Simulation summary

r²SCAN with semicore states gives a Ga atom (bonded to 5 O at 1.91 to 1.98 Å) in amorphous InGaZnO4 (cooled at 3 K/ps) (defect-free, quenched sample 4) (remark: such values missed their lab check; a learned potential made the glass; the sign means little, as η is near 1) a quadrupole coupling C_Q of ⁷¹Ga of 11.3 MHz.